First-principles data

With PBEsol+DMFT, we obtain for VPt3Se5Te3 [P3m1] a largest lasting moment of a d shell in the paramagnet of 2.166 μB and a largest instantaneous moment of a d shell of 2.597 μB.
With GGA-PBEsol, we obtain for NiAlPb [F-43m] a volume of 18.2 Å³ per atom.
Calculations on Ir₄Rh₄Zn₄MgAl₃ [P-42m] with GGA-PBEsol yield a volume of 13.4 Å³ per atom.
Calculations on MnFe₂Al [F-43m] with SCAN (remark: not the ground state) yield a volume of 12.3 Å³ per atom.
Calculations on ordered Cd₀.₃₇₅Hg₀.₁₂₅Zn₀.₅Se [R3m] (pressure: 3 GPa) with r²SCAN yield a mean electron effective mass of 0.09 electron masses.
Calculations on Cd3CaO4 [Cmmm] (+1% biaxial strain in the (001) plane, other dimensions held) with optB88-vdW yield a theoretical band gap of 0.19 eV.
With GGA-PBEsol, we obtain for Tl₂VCl₅Br [I4mm] a theoretical band gap of 0.00 eV.
With SevenNet-l3i5 (machine-learned potential), we obtain for Mg₂Cd₃ZnO₆ [P2/m] a formation energy of -1.52 eV per atom.